{"compound": "atomic H adsorbed on Si-terminated PtSi(011) (axes b < a < c) precovered with 5.1 H per nm²", "system": "1.58 nm² cell", "method": "optB88-vdW//rev-vdW-DF2", "remark": "the same calculation in rev-vdW-DF2 missed its lab check on clean surfaces", "formation energy referenced to gas-phase H2 [eV]": 0.09, "change in adsorption energy relative to the clean surface (positive = weaker binding) [eV]": 0.73}
{"compound": "the aqueous cleavage of the Si-O bond of SiH(CH3)2-OSiH3 (a cluster model of a silylated oxide or low-k film) by OH⁻", "system": "3 further explicit waters, etchant at 1 mol/L, associative path", "method": "DLPNO-CCSD(T)/CBS//B3LYP-D4 plus ωB97M-V/SMD solvation", "remark": "this method missed its lab check", "free energy of the pre-reaction complex with respect to the isolated reactants at 25 °C [kJ mol⁻¹]": 40.4, "Gibbs free energy change at 25 °C from the separated reactants to transition state 1 (Si-O bond-forming step) [kJ mol⁻¹]": 61.3, "ΔGIM relative to the sum of the isolated reactants (adduct intermediate, T = 25 °C) [kJ mol⁻¹]": 43.2, "ΔG(isolated reactants → transition state 2) for cleavage of the Si–O bond at 25 °C [kJ mol⁻¹]": 52.8, "ΔG of the product complex vs. separated reactants (25 °C) [kJ mol⁻¹]": 3.4}
{"compound": "o-HfO2", "space_group": "Pca21", "system": "H at an interstitial site next to Al incorporated on the Hf sublattice, charge +1, spin 1/2, about C1 symmetry, nucleus: O with 2 Hf at 2.04 to 2.13 Å and 1 O at 2.29 Å, with the most spin", "method": "HSE06", "remark": "a lower, rearranged state exists; the electron may be partly the host's own", "¹⁷O A_iso [MHz]": -44.3, "¹⁷O anisotropic hfi parameter (A∥ − a)/2 [MHz]": -99.3, "¹⁷O quadrupolar coupling constant CQ [MHz]": -10.7, "EFG asymmetry parameter η": 0.27, "net spin within the atom's Voronoi cell [electrons]": 0.629, "local s-channel spin population (PAW-sphere projection) [electrons]": 0.010}
{"compound": "grain-boundary diffusion of Mg in the fcc Cu Σ5 (001) twist boundary", "method": "PBEsol", "remark": "the same calculation in r2SCAN missed its lab check", "Em^[310] (Mg interstitial/interstitialcy) [eV]": 0.89, "Em^[-130] (Mg interstitial/interstitialcy) [eV]": 0.89}